Computed values

[optB88-vdW//rev-vdW-DF2] cyclo[CH(CH2CH3)CH2CH2CH2CH2] adsorbed on Ru/Si-terminated CsCl-type RuSi(110) (remark: the same calculation in rev-vdW-DF2 missed its lab check on binding energies): harmonic Gibbs free energy of adsorption at 10 Pa and 200 °C = 0.42 eV, harmonic Gibbs free energy of adsorption at 10 Pa and 300 °C = 0.69 eV, harmonic Gibbs free energy of adsorption at 10 Pa and 400 °C = 0.96 eV
[r2SCAN+rVV10//rev-vdW-DF2] MoOI adsorbed on Mo(110) (remark: the same calculation in rev-vdW-DF2 missed its lab check on binding energies): harmonic Gibbs free energy of adsorption at 10 Pa and 200 °C = -5.12 eV, harmonic Gibbs free energy of adsorption at 10 Pa and 300 °C = -4.82 eV, harmonic Gibbs free energy of adsorption at 10 Pa and 400 °C = -4.52 eV
[rev-vdW-DF2] Hhfac adsorbed on Ru(0001), Hhfac: hexafluoroacetylacetone (enol) (remark: this method missed its lab check on binding energies): harmonic Gibbs free energy of adsorption at 10 Pa and 200 °C = -0.79 eV, harmonic Gibbs free energy of adsorption at 10 Pa and 300 °C = -0.48 eV, harmonic Gibbs free energy of adsorption at 10 Pa and 400 °C = -0.17 eV
[RPBE//rev-vdW-DF2] SiF2* on the Si-terminated hexagonal MoSi2(10-11) surface (remark: the same calculation in rev-vdW-DF2 missed its lab check on binding energies): harmonic Gibbs free energy of adsorption at 10 Pa and 200 °C = -0.35 eV, harmonic Gibbs free energy of adsorption at 10 Pa and 300 °C = -0.10 eV, harmonic Gibbs free energy of adsorption at 10 Pa and 400 °C = 0.15 eV
[optB88-vdW//rev-vdW-DF2] SiBr2I2 adsorbed on Si-terminated NbSi2(10-12) (remark: the same calculation in rev-vdW-DF2 missed its lab check on binding energies): harmonic Gibbs free energy of adsorption at 10 Pa and 200 °C = 0.53 eV, harmonic Gibbs free energy of adsorption at 10 Pa and 300 °C = 0.80 eV, harmonic Gibbs free energy of adsorption at 10 Pa and 400 °C = 1.06 eV
[rev-vdW-DF2] cyclo[CH(SiI3)CHCHCHCH] adsorbed on Si-terminated C49-TiSi2(021) (axes a < c < b) (remark: this method missed its lab check on binding energies): harmonic Gibbs free energy of adsorption at 10 Pa and 200 °C = 0.22 eV, harmonic Gibbs free energy of adsorption at 10 Pa and 300 °C = 0.54 eV, harmonic Gibbs free energy of adsorption at 10 Pa and 400 °C = 0.87 eV
[r2SCAN+rVV10//rev-vdW-DF2] NiCp(NO) adsorbed on Si-terminated NiSi2(111) (remark: the same calculation in rev-vdW-DF2 missed its lab check on binding energies): harmonic Gibbs free energy of adsorption at 10 Pa and 200 °C = -0.53 eV, harmonic Gibbs free energy of adsorption at 10 Pa and 300 °C = -0.25 eV, harmonic Gibbs free energy of adsorption at 10 Pa and 400 °C = 0.01 eV
[rev-vdW-DF2] CH3NCH2 on tetragonal WSi2(112) with Si termination (remark: this method missed its lab check on binding energies; the surface itself rearranges): harmonic Gibbs free energy of adsorption at 10 Pa and 200 °C = -0.35 eV, harmonic Gibbs free energy of adsorption at 10 Pa and 300 °C = -0.08 eV, harmonic Gibbs free energy of adsorption at 10 Pa and 400 °C = 0.19 eV
[rev-vdW-DF2] RhI3 adsorbed on Al/Rh-terminated RhAl(110) (remark: this method missed its lab check on binding energies; some starts fell apart, so it may be short-lived): harmonic Gibbs free energy of adsorption at 10 Pa and 200 °C = -4.77 eV, harmonic Gibbs free energy of adsorption at 10 Pa and 300 °C = -4.48 eV, harmonic Gibbs free energy of adsorption at 10 Pa and 400 °C = -4.20 eV
[r2SCAN+rVV10//rev-vdW-DF2] HCl on Ni/Si-terminated NiSi(111) (remark: the same calculation in rev-vdW-DF2 missed its lab check on binding energies): harmonic Gibbs free energy of adsorption at 10 Pa and 200 °C = 0.68 eV, harmonic Gibbs free energy of adsorption at 10 Pa and 300 °C = 0.87 eV, harmonic Gibbs free energy of adsorption at 10 Pa and 400 °C = 1.06 eV
[r2SCAN+rVV10//rev-vdW-DF2] adsorbed cyclic CH2CH2CH2CH2CH2 on the HfN(100) surface exposing both Hf and N (remark: the same calculation in rev-vdW-DF2 missed its lab check on binding energies; the program warned about an electronic state): harmonic Gibbs free energy of adsorption at 10 Pa and 200 °C = 0.55 eV, harmonic Gibbs free energy of adsorption at 10 Pa and 300 °C = 0.78 eV, harmonic Gibbs free energy of adsorption at 10 Pa and 400 °C = 1.01 eV
[r2SCAN+rVV10//rev-vdW-DF2] cyclo[CH(SiCl3)CHCHCHCH]* on Si-terminated IrSi(011) (lattice axes b < a < c) (remark: the same calculation in rev-vdW-DF2 missed its lab check on binding energies): harmonic Gibbs free energy of adsorption at 10 Pa and 200 °C = -0.68 eV, harmonic Gibbs free energy of adsorption at 10 Pa and 300 °C = -0.37 eV, harmonic Gibbs free energy of adsorption at 10 Pa and 400 °C = -0.06 eV
[optB88-vdW//rev-vdW-DF2] AlCpCl2 adsorbed on Al-terminated θ-CuAl2(001) (remark: the same calculation in rev-vdW-DF2 missed its lab check on binding energies): harmonic Gibbs free energy of adsorption at 10 Pa and 200 °C = -0.62 eV, harmonic Gibbs free energy of adsorption at 10 Pa and 300 °C = -0.37 eV, harmonic Gibbs free energy of adsorption at 10 Pa and 400 °C = -0.11 eV
[optB88-vdW//rev-vdW-DF2] cyclo[CH(SiCl3)CHCHCHCH] adsorbed on Si-terminated ZrSi2(021) (axes c < a < b) (remark: the same calculation in rev-vdW-DF2 missed its lab check on binding energies): harmonic Gibbs free energy of adsorption at 10 Pa and 200 °C = -0.03 eV, harmonic Gibbs free energy of adsorption at 10 Pa and 300 °C = 0.28 eV, harmonic Gibbs free energy of adsorption at 10 Pa and 400 °C = 0.58 eV
[r2SCAN+rVV10//rev-vdW-DF2] tmeda adsorbed on Al/Co-terminated CoAl(110), tmeda: tetramethylethylenediamine (remark: the same calculation in rev-vdW-DF2 missed its lab check on binding energies; the slab's lower magnetic state isn't used): harmonic Gibbs free energy of adsorption at 10 Pa and 200 °C = 0.08 eV, harmonic Gibbs free energy of adsorption at 10 Pa and 300 °C = 0.38 eV, harmonic Gibbs free energy of adsorption at 10 Pa and 400 °C = 0.67 eV
[r2SCAN+rVV10//rev-vdW-DF2] HCl on Co/Si-terminated CoSi2(110) (remark: the same calculation in rev-vdW-DF2 missed its lab check on binding energies): harmonic Gibbs free energy of adsorption at 10 Pa and 200 °C = 0.64 eV, harmonic Gibbs free energy of adsorption at 10 Pa and 300 °C = 0.83 eV, harmonic Gibbs free energy of adsorption at 10 Pa and 400 °C = 1.03 eV
[optB88-vdW//rev-vdW-DF2] Ni(CH2CHCH2)Cp adsorbed on Al/Ni-terminated NiAl(110) (remark: the same calculation in rev-vdW-DF2 missed its lab check on binding energies): harmonic Gibbs free energy of adsorption at 10 Pa and 200 °C = 0.57 eV, harmonic Gibbs free energy of adsorption at 10 Pa and 300 °C = 0.82 eV, harmonic Gibbs free energy of adsorption at 10 Pa and 400 °C = 1.06 eV
[rev-vdW-DF2] AlH(CH3)I adsorbate on Al3Ta(110), Al-terminated (remark: this method missed its lab check on binding energies): harmonic Gibbs free energy of adsorption at 10 Pa and 200 °C = -0.75 eV, harmonic Gibbs free energy of adsorption at 10 Pa and 300 °C = -0.47 eV, harmonic Gibbs free energy of adsorption at 10 Pa and 400 °C = -0.20 eV
[optB88-vdW//rev-vdW-DF2] ScBr3 adsorbed on Sc/Si-terminated ScSi(010) (axes c < a < b) (remark: the same calculation in rev-vdW-DF2 missed its lab check on binding energies; the program warned about an electronic state): harmonic Gibbs free energy of adsorption at 10 Pa and 200 °C = -2.78 eV, harmonic Gibbs free energy of adsorption at 10 Pa and 300 °C = -2.50 eV, harmonic Gibbs free energy of adsorption at 10 Pa and 400 °C = -2.23 eV
[optB88-vdW//rev-vdW-DF2] MoOBr adsorbed on Si-terminated Mo3Si(110) (remark: the same calculation in rev-vdW-DF2 missed its lab check on binding energies): harmonic Gibbs free energy of adsorption at 10 Pa and 200 °C = -3.68 eV, harmonic Gibbs free energy of adsorption at 10 Pa and 300 °C = -3.39 eV, harmonic Gibbs free energy of adsorption at 10 Pa and 400 °C = -3.10 eV
[rev-vdW-DF2] atomic Cl adsorbed on Si/Ti-terminated Ti5Si3(0001) (remark: this method missed its lab check on binding energies; the program warned about an electronic state): harmonic Gibbs free energy of adsorption at 10 Pa and 200 °C = -4.07 eV, harmonic Gibbs free energy of adsorption at 10 Pa and 300 °C = -3.86 eV, harmonic Gibbs free energy of adsorption at 10 Pa and 400 °C = -3.64 eV
[r2SCAN+rVV10//rev-vdW-DF2] N(CH3)3 adsorbed on the Ir (111) facet (remark: the same calculation in rev-vdW-DF2 missed its lab check on binding energies): harmonic Gibbs free energy of adsorption at 10 Pa and 200 °C = -0.37 eV, harmonic Gibbs free energy of adsorption at 10 Pa and 300 °C = -0.11 eV, harmonic Gibbs free energy of adsorption at 10 Pa and 400 °C = 0.15 eV
[rev-vdW-DF2] CHCCHCO adsorbed on Rh(111) (remark: this method missed its lab check on binding energies): harmonic Gibbs free energy of adsorption at 10 Pa and 200 °C = -2.60 eV, harmonic Gibbs free energy of adsorption at 10 Pa and 300 °C = -2.28 eV, harmonic Gibbs free energy of adsorption at 10 Pa and 400 °C = -1.96 eV
[optB88-vdW//rev-vdW-DF2] NiI2 on Ni-terminated δ-Ni2Si(100), indexed with b < a < c (remark: the same calculation in rev-vdW-DF2 missed its lab check on binding energies; some starts fell apart, so it may be short-lived): harmonic Gibbs free energy of adsorption at 10 Pa and 200 °C = -3.14 eV, harmonic Gibbs free energy of adsorption at 10 Pa and 300 °C = -2.87 eV, harmonic Gibbs free energy of adsorption at 10 Pa and 400 °C = -2.59 eV